Simulation summary

Ge3SiTe4 in Pmn21 by r²SCAN+rVV10 -> V_zz(Si) -1.42 ×10²¹ V/m², Si-site field-gradient asymmetry parameter 0.56
Rb2KGaBr4 in P2/m by r²SCAN+rVV10 -> average QTAIM atomic volume of Rb 29.1 Å^3, average QTAIM atomic volume of K 21.7 Å^3, average QTAIM atomic volume of Ga 26.3 Å^3, average QTAIM atomic volume of Br 45.4 Å^3
C10H10FeN4O10 in P-1 by r²SCAN+rVV10 -> shortest O–H bond length 0.99 angstrom, shortest N–H bond length 1.03 angstrom, shortest C–H bond length 1.08 angstrom, shortest C–O bond length 1.22 angstrom, shortest C–N bond length 1.32 angstrom, shortest Fe–O bond length 2.09 angstrom
YbFePoO6 in P-31c by r²SCAN+U -> shortest Fe–O bond length 2.03 angstrom, shortest Po–O bond length 2.04 angstrom, shortest Yb–O bond length 2.26 angstrom
MgBi2 in I4/mmm by r²SCAN+rVV10 -> ħω_p 7.31 eV, root mean square (RMS) electron velocity on the Fermi surface 11.9 ×10⁵ m/s, ρλ 11.4 ×10⁻¹⁶ Ω m², plasma frequency along the direction where it is lowest 4.34 eV, ω_p,max 8.41 eV, ρλ product along the best axis 8.75 ×10⁻¹⁶ Ω m²
BaNiSnGe2 in I4mm by DFT-r2SCAN (remark: metallic, and in good metals electrons carry most of the heat) -> electronic contribution to the thermal conductivity at 300 K (Wiedemann–Franz law) 40 W m-1 K-1, B/G 1.76, compressional wave velocity 4.23 km s⁻¹, shear sound velocity 2.41 km s⁻¹, average acoustic velocity 2.68 km s⁻¹, Debye temperature (Θ_D) 284 K, lower limit of lattice thermal conductivity 0.64 W m-1 K-1
SrIr3Cu2 in P6/mmm by DFT-r2SCAN -> shortest Ir–Cu bond length 2.57 angstrom, shortest Sr–Cu bond length 3.06 angstrom
Sc3NiAu2Zn3 in P-62m by DFT-r2SCAN -> interband contribution to ε_2 at 3 eV 10, interband contribution to ε_2 at 5 eV 6.3
BaCaGa2Si2 in P63/mmc by DFT-r2SCAN (remark: metallic, and in good metals electrons carry most of the heat) -> B/G 1.32, compressional wave velocity 5.17 km s⁻¹, shear sound velocity 3.18 km s⁻¹, average acoustic velocity 3.50 km s⁻¹, Debye temperature (Θ_D) 362 K, lower limit of lattice thermal conductivity 0.77 W m-1 K-1
BaAu4Ga in C2/m by DFT-r2SCAN -> per-atom electron population of the occupied Ba(5p) states 6.0, barium 5p band centre (filled states only, Fermi level at zero) -13.67 eV, per-atom electron population of the occupied Au(5d) states 9.7, gold 5d band centre (filled states only, Fermi level at zero) -4.48 eV, per-atom electron population of the occupied Ga(4s) states 1.5, gallium 4s band centre (filled states only, Fermi level at zero) -6.36 eV
CeCuNTe in P4/nmm by DFT-r2SCAN -> energy separation between the two highest valence bands 0.00 eV
La2ScMgO in P4/mmm by DFT-r2SCAN -> optical reflectivity R at 450 nm 52 %, optical reflectivity R at 550 nm 57 %, optical reflectivity R at 633 nm 60 %, optical reflectivity R at 650 nm 59 %
WRuZn in P4/nmm, 99Ru Mössbauer spectrum by DFT-r2SCAN -> Ru IS vs. Ru metal -0.23 mm/s, quadrupolar coupling constant at the Ru nucleus -0.66 mm/s, V_zz(Ru) -8.54 ×10²¹ V/m², Ru-site field-gradient asymmetry parameter 0.00
Sc3P2Te in P-3m1 by DFT-r2SCAN -> interband contribution to ε_2 at 3 eV 12, interband contribution to ε_2 at 5 eV 9.6
ScCoNi in Imma by DFT-r2SCAN -> net magnetization 0.36 Bohr magnetons per atom
Rb2Np3IrO12 in R-3m by DFT-r2SCAN -> spin polarisation at the Fermi level 100 %